Simulation summary

## TiPdSi in Pnma, Bi substituting for Ti, 1 in 8
PBEsol results
ΔE_sub: 3.8 eV

## RuW2Se4 in P-1, bromine replacing selenium (site 3 of 4), substitution level 1/16
r2SCAN+D3(BJ)+SOC results
remark: doubtful: it includes the strain energy of another functional's geometry
ΔE_sub: 0.5 eV

## Pt3TiTe8 in P-3m1, antimony replacing platinum (site 1 of 2), substitution level 1/12
MS0 results
remark: doubtful: it includes the strain energy of another functional's geometry
ΔE_sub: 1.7 eV

## ZrO2 in P42/nmc, Re substituting for Zr, 1 in 16
r2SCAN+D3(BJ) results
ΔE_sub: 8.5 eV

## La8Ge5Sn in I-4, arsenic replacing germanium (site 1 of 2), substitution level 1/10
PBEsol results
ΔE_sub: -1.3 eV

## Al2Cu2S3Te in C2, antimony replacing tellurium, substitution level 1/4
PBEsol results
remark: doubtful
ΔE_sub: 1.4 eV

## MAX-phase GaTa2C, lutetium replacing tantalum, substitution level 1/16
r2SCAN+SOC results
ΔE_sub: -0.3 eV

## half-Heusler PtTiGe, niobium replacing titanium, substitution level 1/8
r2SCAN results
ΔE_sub: 1.7 eV

## Hf3Si in Pm-3n, zirconium replacing hafnium, substitution level 1/24
MACE-MPA-0 (machine-learned potential) results
ΔE_sub: -0.1 eV

## Y2BaO4 in Cmcm, scandium replacing barium, substitution level 1/4
PET-MAD-S 1.6 (machine-learned potential) results
ΔE_sub: 0.5 eV

## Al2RhRu3Ti2 in Pmm2, nickel replacing ruthenium (next to 2 Al, 2 Rh, 4 Ru and 6 Ti), substitution level 1/12
HSE06 results
ΔE_sub: 0.8 eV

## Sc4C2Bi in R-3m, cadmium replacing bismuth, substitution level 1/4
r2SCAN+SOC results
remark: doubtful: it includes the strain energy of another functional's geometry
ΔE_sub: 0.6 eV

## InAsS4 in I-4, cadmium replacing indium, substitution level 1/5
vdW-DF-C09 results
remark: doubtful: it includes the strain energy of another functional's geometry
ΔE_sub: 1.2 eV

## Bi2Ba2O2Se3 in C2/m, magnesium replacing bismuth, substitution level 1/6
HSE06 results
remark: doubtful: it includes the strain energy of another functional's geometry
ΔE_sub: -0.5 eV

## RuO3 in P6322, Cl substituting for O, 1 in 18
r2SCAN+rVV10 results
remark: doubtful: it includes the strain energy of another functional's geometry
ΔE_sub: 0.8 eV

## scheelite-type ZrSiO4, vanadium replacing silicon, substitution level 1/4
r2SCAN results
ΔE_sub: 1.3 eV

## Ga2Zn2CaBa in P-3m1, cadmium replacing gallium, substitution level 1/8
r2SCAN+rVV10+SOC results
ΔE_sub: 0.5 eV

## Ti3Si5C8 in Pm, phosphorus replacing carbon (site 3 of 8), substitution level 1/16
r2SCAN+rVV10 results
remark: doubtful: it includes the strain energy of another functional's geometry
ΔE_sub: 1.5 eV

## V3S4 in P63/m, manganese replacing vanadium, substitution level 1/12
PBEsol results
remark: doubtful: it relaxed to a cell whose proportions differ from the given one's by over 8%
ΔE_sub: 1.3 eV

## MnTaGe in P-62m, tungsten replacing tantalum, substitution level 1/9
r2SCAN results
remark: doubtful: it includes the strain energy of another functional's geometry
ΔE_sub: 1.0 eV

## In2AlAs3 in Cm, Ge substituting for Al, 1 in 5
r2SCAN results
remark: doubtful
ΔE_sub: 1.8 eV

## Pd5YCaGe2 in P4/mmm, arsenic replacing germanium, substitution level 1/8
r2SCAN+SOC results
ΔE_sub: -0.3 eV

## Al4Hf2ZrC6 in R3m, Pb substituting for Al (site 3 of 4), 1 in 16
PET-OMAD-S (machine-learned potential) results
ΔE_sub: 3.7 eV

## SnZr4S8 in R-3m, bismuth replacing zirconium (site 1 of 2), substitution level 1/8
PBEsol results
ΔE_sub: 3.9 eV